Simulation summary

Compound	Symmetry	Theory	Absorption of a small sphere in water (400 to 700 nm) [μm²/μm³]	Absorption of a small sphere in water (700 to 1350 nm) [μm²/μm³]
LaNi2Ge	Pmma	r²SCAN	20	5.9
Ti5InBi2	I4/mcm, tetragonal	r²SCAN	14	5.8